## Mg3HgO4 (Cm)
HSE06@PBE results
calculated direct band gap: 1.932 eV